compound  symmetry  system  functional  remark  result
ZnInGaO4  R3m, rhombohedral  modeled as an ordered crystal  PBEsol (partly with r2SCAN force constants) + 3- and 4-phonon and isotope scattering  not checked against measurements; the real, disordered material conducts heat much less well  mean phonon scattering rate at 300 K (0.5 THz) 1.8 ns⁻¹; mean phonon scattering rate at 300 K (1 THz) 8.1 ns⁻¹; mean phonon scattering rate at 300 K (1.5 THz) 21 ns⁻¹; mean phonon scattering rate at 300 K (2 THz) 38 ns⁻¹; mean phonon scattering rate at 300 K (3 THz) 120 ns⁻¹; mean phonon scattering rate at 300 K (4 THz) 180 ns⁻¹
MgO  Fm-3m  -  r2SCAN + 3- and 4-phonon and isotope scattering  not checked against measurements  mean phonon scattering rate at 300 K (2 THz) 56 ns⁻¹; mean phonon scattering rate at 300 K (3 THz) 140 ns⁻¹; mean phonon scattering rate at 300 K (4 THz) 310 ns⁻¹; mean phonon scattering rate at 300 K (6 THz) 340 ns⁻¹; mean phonon scattering rate at 300 K (8 THz) 380 ns⁻¹; mean phonon scattering rate at 300 K (12 THz) 540 ns⁻¹
zinc blende GaAs  -  -  HSE06 (partly with r2SCAN force constants) + 3- and 4-phonon and isotope scattering  not checked against measurements  mean phonon scattering rate at 300 K (0.5 THz) 1.7 ns⁻¹; mean phonon scattering rate at 300 K (1 THz) 4.3 ns⁻¹; mean phonon scattering rate at 300 K (1.5 THz) 7.9 ns⁻¹; mean phonon scattering rate at 300 K (2 THz) 27 ns⁻¹; mean phonon scattering rate at 300 K (3 THz) 50 ns⁻¹; mean phonon scattering rate at 300 K (4 THz) 69 ns⁻¹
bixbyite In2O3  -  -  HSE06 (partly with r2SCAN force constants) + 3- and 4-phonon and isotope scattering  not checked against measurements  mean phonon scattering rate at 300 K (0.5 THz) 2.1 ns⁻¹; mean phonon scattering rate at 300 K (1 THz) 14 ns⁻¹; mean phonon scattering rate at 300 K (1.5 THz) 31 ns⁻¹; mean phonon scattering rate at 300 K (2 THz) 56 ns⁻¹; mean phonon scattering rate at 300 K (3 THz) 120 ns⁻¹; mean phonon scattering rate at 300 K (4 THz) 210 ns⁻¹
wurtzite InN  P63mc  -  PBEsol (partly with r2SCAN force constants) + 3- and 4-phonon and isotope scattering  not checked against measurements; the host's gap nearly or wholly closes in this functional  mean phonon scattering rate at 300 K (0.5 THz) 1.7 ns⁻¹; mean phonon scattering rate at 300 K (1 THz) 3.0 ns⁻¹; mean phonon scattering rate at 300 K (1.5 THz) 5.5 ns⁻¹; mean phonon scattering rate at 300 K (2 THz) 11 ns⁻¹; mean phonon scattering rate at 300 K (3 THz) 37 ns⁻¹; mean phonon scattering rate at 300 K (4 THz) 23 ns⁻¹
zinc blende ZnTe  -  -  HSE06 (partly with r2SCAN force constants) + 3- and 4-phonon and isotope scattering  not checked against measurements  mean phonon scattering rate at 300 K (0.5 THz) 3.2 ns⁻¹; mean phonon scattering rate at 300 K (1 THz) 6.7 ns⁻¹; mean phonon scattering rate at 300 K (1.5 THz) 51 ns⁻¹; mean phonon scattering rate at 300 K (2 THz) 69 ns⁻¹
cubic BAs  -  -  PBEsol (partly with r2SCAN force constants) + 3- and 4-phonon and isotope scattering  not checked against measurements  mean phonon scattering rate at 300 K (1.5 THz) 3.7 ns⁻¹; mean phonon scattering rate at 300 K (2 THz) 7.9 ns⁻¹; mean phonon scattering rate at 300 K (3 THz) 6.9 ns⁻¹; mean phonon scattering rate at 300 K (4 THz) 5.0 ns⁻¹; mean phonon scattering rate at 300 K (6 THz) 4.0 ns⁻¹; mean phonon scattering rate at 300 K (8 THz) 11 ns⁻¹